DFT results

When InGaAl2AsP2Sb (Pm) (+0.75% shear strain between [001] and [010]) is calculated with MS2, the reciprocal of the direction-averaged inverse hole effective mass is 0.230 m₀.
When laffittite (AgAsHgS$_3$) ((001) plane strained biaxially by -3%) is calculated with LAK, the reciprocal of the direction-averaged inverse hole effective mass is 1.055 m₀.